Simulation summary

inward diffusion of O at the Al/Ni-terminated NiAl(110) surface, the most weakly bound atom of an adsorbed layer of 10.0 O atoms/nm² (7 per cell), with the others left on the surface, from its most stable site up to 2.15 Å deep to that 2.15 to 4.3 Å deep | r2SCAN+rVV10 on rescaled rev-vdW-DF2 geometries (remark: not checked against measurements) | overall barrier (without zero-point energy) 1.60 eV
gas-phase reaction GeEt4 + NH3 → GeEt3(NH2) + C2H6 | ωB97M(2)//PBE0-D3(BJ) (remark: not checked against measurements) | reaction enthalpy at 298 K -24.7 kJ/mol